First-principles data

Compound & Space group & Functional & Modulus of elasticity in shear [GPa] & Young's modulus of elasticity [GPa] \\
\hline
TbBeGeH & P4/nmm & r2SCAN & 64 & 156 \\